We ran HSE06 on r2SCAN+rVV10 geometries on cation–anion codoped Pca2₁ Hf0.5Zr0.5O2 (Y on 3.12% of cation sites, F on 1.56% of anion sites) (zero external stress, one special quasi-random Zr16Hf15YO63F cell, domain-wall-free switching with interchange of the spacer and polar layers) (remark: not checked against measurements; may be too low, as this method's own top may lie elsewhere; another path to the same state is lower) and found that its polarisation switching barrier is 53.7 meV per formula unit.